r2SCAN+rVV10 gives MgIn2SnN4 (Pmn2_1, #31) a formation energy per atom of -0.35 eV atom⁻¹.

HSE06+D3 gives Be3I4Br2 (Pna2_1, #33) a formation energy per atom of -0.75 eV atom⁻¹.

r2SCAN+rVV10 gives ordered W0.5Mo0.5S2 (P-6m2, #187) a formation energy per atom of -0.95 eV atom⁻¹.

HSE06 predicts that K4ZnSeS2 (P2_1, #4) has a formation energy per atom of -1.09 eV atom⁻¹.

r2SCAN+rVV10 gives Ag5TlSe (P4/nmm, #129) a formation energy per atom of -0.11 eV atom⁻¹.

r2SCAN+rVV10 predicts that Hg2ZnIn6P5S4 (I-4m2, #119) has a formation energy per atom of -0.38 eV atom⁻¹.

r²SCAN gives Re2GaGe2Si (P4mm, #99) a formation energy per atom of 0.02 eV atom⁻¹.

r2SCAN+rVV10 predicts that Li2PdH6 (Fm-3m, #225) has a formation energy per atom of -0.23 eV atom⁻¹.

r2SCAN+rVV10 predicts that ZnIn2S4 (R3m) has a formation energy per atom of -0.76 eV atom⁻¹.

r2SCAN+rVV10 predicts that rocksalt SnSe has a formation energy per atom of -0.44 eV atom⁻¹. As measured, SnSe (Pnma) has a formation enthalpy of -88.6 kJ/mol.

r²SCAN predicts that ZrAlSi (Cmcm) has a formation energy per atom of -0.57 eV atom⁻¹.

r²SCAN predicts that LaGaAs2 (Cmc2_1, #36) has a formation energy per atom of -0.92 eV atom⁻¹.

r²SCAN predicts that PrIr2Si2 (Pnma) has a formation energy per atom of -0.96 eV atom⁻¹.

r2SCAN+rVV10 predicts that Tl2ReTcS4 (P1, #1) has a formation energy per atom of -0.58 eV atom⁻¹.

r²SCAN gives La2GeS (R-3m, #166) a formation energy per atom of -1.71 eV atom⁻¹.

r2SCAN+U gives ZnNi9O10 (P-1) a formation energy per atom of -1.27 eV atom⁻¹.